Pb₆Sn₂Se₅TeS₂ (#6) / r2SCAN (remark: doubtful: it includes the strain energy of another functional's geometry) / mixing energy relative to Sn₂Pb₆Se₅Te₃ and Sn₂Pb₆Se₅S₃ in the Pm structure: 11.71 meV/atom